Computed values

linear response in r²SCAN run on In3S4 (Fd-3m, no. 227) finished: dimensionless e-ph coupling constant = 1.47